With r²SCAN+rVV10, we obtain for the reaction Zn-O-H* + SiCl4 → Zn-O-SiCl3* + HCl (next cycle's ligand exchange; following O-H* + ZnMe2 → O-ZnMe* + CH4 and then O-ZnMe* + H2O → O-Zn(OH)* + CH4; the grafted Zn is bonded to one O and one OH of the surface) on (101) face of α-cristobalite (SiO2) bearing 4.9 single silanols (≡Si–OH) per square nanometre (cell area 1.63 nm²) (remark: not checked against measurements) an adsorption energy prior to reaction (negative values indicate binding) of -0.47 eV and a reaction energy at the best site found, after byproduct desorption and relative to the separated reactants of -0.71 eV.
Calculations on the etch step (*N)2(*NH)Sn(NH2) + HF(g) → (*N)2(*NH)SnF + NH3(g) (HF replacing NH2; Sn in place of the reacting Si atom) on β-Si3N4(0001) with a mixed termination of 6.0 NH2 nm⁻² and 6.0 NH nm⁻² (cell area 1.50 nm²) with HSE06-D3(BJ)//r²SCAN+rVV10 (remark: not checked against measurements) yield a pre-reaction adsorption energy (negative = favorable) of -0.84 eV, a ΣE(isolated products) − ΣE(isolated reactants) of -0.56 eV, a final-state energy relative to the separated reactants (products still adsorbed) of -0.78 eV and an energy required to desorb the volatile reaction product of 0.22 eV.
Calculations on the reaction Ge-H* + Si2Cl6 → Ge-Cl* + SiH(SiCl3)Cl2 (ligand's swap with surface hydrogen; SiCl3 = trichlorosilyl) on Ge(100)-(2×1), with one H on each dimer atom (1.28 nm² cell) with RPBE//r²SCAN+rVV10 (remark: not checked against measurements) yield an adsorption energy prior to reaction, negative for binding of 0.62 eV, an energy change on going from the separated reactants to the separated products of 0.11 eV, a reaction energy excluding product desorption (separated reactants to adsorbed products) of 0.83 eV and an E_des (product) of -0.72 eV.
With r²SCAN+rVV10, we obtain for the ligand transfer F* + In(CH3)3 → CH3* + InF(CH3)2, which hands CH3 to a top Al atom (originally bonded to 2 O and 2 F) on fluorinated α-Al2O3(0001), with 10.2 F per nm² (1.37 nm² cell) (remark: not checked against measurements; the starting site has a lower form) a pre-reaction adsorption energy, negative for a bound state of -1.40 eV, an energy change of reaction, separated reactants to products after desorption of 0.36 eV, an E(adsorbed products) − E(separated reactants) of -1.46 eV and a reaction energy of the product desorption step of 1.82 eV.